Computed values

Ru3Ni (space group Pmmm, No. 47), P = 2.5 GPa
functional: PW91
N(E) within ~0.2 eV of EF: 1.198 states/eV per atom
average electron speed at the Fermi level: 3.830 10⁵ m/s

Zn2SiGeP4 (space group Pc, No. 7), +3.6% (010) biaxial strain
functional: PET-OMat-S+D3(BJ) (machine-learned potential)
energy difference ΔE with respect to the unstrained lattice: 26.74 meV per atom
mean in-plane stress σ∥ (positive = tensile): 5.854 GPa

rock-salt SrTe (space group Fm-3m)
functional: PET-MAD-S 1.6+D3(BJ) (machine-learned potential)
incompressibility: 37 GPa
measured: bulk modulus 40 GPa

Zn2PbBi (space group Pm, No. 6)
functional: GGA-PBE
N(E) within ~0.2 eV of EF: 0.412 states/eV per atom
average electron speed at the Fermi level: 9.397 10⁵ m/s

LiBeP (space group P4/nmm, No. 129), +0.5% (001) biaxial strain
functional: HSE
calculated band gap Eg: 1.9 eV

Au2In3Sb (space group R3m), -0.75% biaxial strain in the (0001) plane
functional: GGA-PBE
V/N: 26 Å³/atom

YSc6N7 (space group C2/m, No. 12)
functional: MACE-MPA-0+D3(BJ) (machine-learned potential)
V/N: 12 Å³/atom

Cu2In2HfSnO8 (space group Imm2)
functional: MS2
magnetization M: 0.0 μB/atom

NaYV2O6 (space group Pmn21, No. 31)
functional: PBE+U
V/N: 11 Å³/atom

Sb2B3N5 (space group R3m), +2% uniaxial strain along [0001]
functional: GGA-PBEsol
average lateral strain: -0.044 %

ordered InSe0.5S0.5 (space group P-6m2, No. 187), +3% (0001) biaxial strain
functional: PBE+D3(BJ)
remark: without LO-TO splitting
ω_max(Γ): 253 cm^-1

Al4Te2SeS (space group P3m1, No. 156)
functional: PBEsol+D3(BJ)
calculated direct band gap: 1.326 eV